DFT results

ordered Ga0.5Al0.5Sb (Pmc21) by MACE-MPA-0 (machine-learned potential) → frequency of the lowest Γ-point optical mode (negative values denote imaginary frequencies) 44.56 cm^-1
Pt2NCl (P-4m2), biaxial ε∥ = -1.6%, (001) plane by PBEsol → frequency of the lowest Γ-point optical mode (negative values denote imaginary frequencies) 100.9 cm^-1
CsMgBr3 (P63/mmc) by PBEsol → frequency of the lowest Γ-point optical mode (negative values denote imaginary frequencies) 28.95 cm^-1
MnPtCu (P3m1) by PET-OMat-S (machine-learned potential) (remark: not the ground state) → frequency of the lowest Γ-point optical mode (negative values denote imaginary frequencies) 73.82 cm^-1
Na4RuPtSb4 (C2/m) by MACE-MPA-0 (machine-learned potential) → frequency of the lowest Γ-point optical mode (negative values denote imaginary frequencies) 42.21 cm^-1
CuAlF4 (Cmmm) by SevenNet-l3i5 (machine-learned potential) → frequency of the lowest Γ-point optical mode (negative values denote imaginary frequencies) 28.48 cm^-1
Cd4Zn3SeTe6 (R3m) by PET-MAD-S 1.6 (machine-learned potential) → frequency of the lowest Γ-point optical mode (negative values denote imaginary frequencies) 18.02 cm^-1
trigonal Te (P3121), biaxial ε∥ = -0.5%, (0001) plane by PBEsol → frequency of the lowest Γ-point optical mode (negative values denote imaginary frequencies) 81.69 cm^-1
α-GeTe (R3m), under biaxial strain of -1.5% in the (11-20) plane, other dimensions fixed by PBEsol → frequency of the lowest Γ-point optical mode (negative values denote imaginary frequencies) 68.53 cm^-1
VFe2Al (Fm-3m), -1.5% uniaxial strain along [001] by r2SCAN → frequency of the lowest Γ-point optical mode (negative values denote imaginary frequencies) 253.9 cm^-1
Si2GeSn (P-4m2), +2.4% biaxial strain in the (001) plane by PET-OMat-S (machine-learned potential) → frequency of the lowest Γ-point optical mode (negative values denote imaginary frequencies) 82.05 cm^-1
ZrNb3Si2Ge2 (Pmm2) by PET-OMat-S (machine-learned potential) (remark: doubtful: it relaxed to a cell whose proportions differ from the given one's by over 8%) → frequency of the lowest Γ-point optical mode (negative values denote imaginary frequencies) 57.04 cm^-1